Simulation summary

DFT-PBEsol gives the band of the twist of SiH2 bonded to C and Si (mixed with the rock of CH3 bonded to Si; one mode per cell) at the reacting site after the step SiH3CH3(g) → SiH2CH3* + H* (at the two atoms of one dimer (bare Si and bare Si)) on clean Si(001)-2×1 (2.4 nm² cell) (remark: the product may have lower forms) a harmonic normal-mode frequency of 578 cm⁻¹. r²SCAN+rVV10 predicts that the band of the antisymmetric Ru-C stretch of CH bonded to two C and Ru (one mode per cell) at the reacting site after the step O-H* + RuCp2 → O-Ru(C5H5)* + CpH on α-cristobalite SiO2(101) with 4.9 single silanols per nm² (1.6 nm² cell) (remark: such values missed their lab check in r2SCAN+rVV10; the product may have lower forms) has a harmonic normal-mode frequency of 477 cm⁻¹ and a harmonic freq. (deuterated, H → D) of 450 cm⁻¹.